Calculated properties

| formula | space group | system | functional | result |
|---|---|---|---|---|
| Cs₃Li₂Br₅ | #44 | - | r2SCAN + SOC | valence spin splitting 0.00 meV; conduction spin splitting 0.00 meV |
| Rb₂K₂HgAs₂ | #166 | - | r2SCAN+rVV10 | electrons per atom (filled shells, Rb 4p) 6.0; band centre from the valence band top (filled shells, Rb 4p) -11.94 eV; electrons per atom (filled shells, K 3p) 6.0; band centre from the valence band top (filled shells, K 3p) -14.51 eV; electrons per atom (filled shells, Hg 5d) 9.9; band centre from the valence band top (filled shells, Hg 5d) -7.07 eV |
| Pd₈PtZn₂ | #12 | - | DFT (r2SCAN) | permittivity at 633 nm (ε1) -13; permittivity at 633 nm (ε2) 22 |
| Sc₃PdGaAl₂Ge₂ | #38 | - | DFT (r2SCAN) | reflectance (450 nm) 50 %; reflectance (550 nm) 51 %; reflectance (633 nm) 51 %; reflectance (650 nm) 51 % |
| SrCaAuAs | #216 | - | r2SCAN+rVV10 shifted to the HSE06 gap | refractive index at long wavelengths 4.86; electronic permittivity 23.6; refractive index at 589 nm 3.60; onset of direct absorption at 1 per μm 0.89 eV; computed onset above band gap 0.24 eV; onset of direct absorption at 10 per μm 1.05 eV |
| Sr₃LaTa₃O₁₂ | #160 | - | DFT (r2SCAN) | nearest neighbours (Ta–O) 1.88 Å; nearest neighbours (La–O) 2.43 Å; nearest neighbours (Sr–O) 2.58 Å |
| Ca₂Cu₃AgAl₄ | #115 | - | DFT (r2SCAN) | width of hyperbolic range 0.00 eV; mean interband ε2 from 800 to 2500 nm 33 |
| MnFe₁₄Ir | #65 | - | DFT (r2SCAN) | net moment 2.64 μB per atom |
| BaLaCuRuO₆ | #1 | - | r2SCAN shifted to the HSE06 gap | refractive index at 589 nm (nearly perpendicular to the ab plane) 2.55; refractive index at 589 nm (at 4° from b) 2.89; refractive index at 589 nm (at 3° from a) 2.96 |
| ScRu₆Ga₅ | #65 | Ru-99 Mossbauer data | DFT (r2SCAN) | mean isomer shift against Ru metal -0.53 mm/s |
| RbSrInCl₆ | #163 | - | r2SCAN+rVV10 | quadrupole coupling size (Sr) 23.6 MHz; highest NQR line (Sr) 3.93 MHz; field gradient Vzz (In) -0.35 ×10²¹ V/m²; field gradient's asymmetry (In) 0.00; quadrupole coupling size (In) 6.50 MHz; highest NQR line (In) 1.08 MHz |
| TaMoSe₂S₂ | #187 | - | r2SCAN+rVV10 | elastic constant (C11) 195 GPa; elastic constant (C12) 55.9 GPa; elastic constant (C13) 9.8 GPa; elastic constant (C33) 51.1 GPa; elastic constant (C44) 11.4 GPa |